{"compound": "Al₃O₃N glass", "system": "reaction Al-N + NH3 → Al-NH2 + H-N of one molecule with one Al-N bond, at one 2.04 Å bond picked for a low transition state, with the attacked Al bonded to 1 O and 3 N, and the leaving N to 4 Al at angles of 107°, 110° and 112° to the bond, with the molecule beside it, before it reacts", "method": "r2SCAN+rVV10", "remark": "a learned potential made the glass; other bonds change too", "atoms-in-molecules (AIM) charge on the Al undergoing attack [e]": 2.42, "Bader effective charge of the departing N atom [e]": -2.35, "Bader charge on the N atom of the molecule [e]": -1.41, "Bader effective charge of the H atom that undergoes transfer [e]": 0.46}
{"compound": "Al₂SiO₅ glass", "system": "reaction Al-O + HCl → Al-Cl + H-O of one molecule with one Al-O bond, at one 1.92 Å bond picked for a low transition state, with the attacked Al bonded to 5 O, and the leaving O to 3 Al at angles of 124° and 127° to the bond, at the transition state", "method": "r2SCAN+rVV10", "remark": "a learned potential made the glass", "atoms-in-molecules (AIM) charge on the Al undergoing attack [e]": 2.51, "Bader effective charge of the departing O atom [e]": -1.61, "Bader charge on the Cl atom of the molecule [e]": -0.49, "Bader effective charge of the H atom that undergoes transfer [e]": 0.42}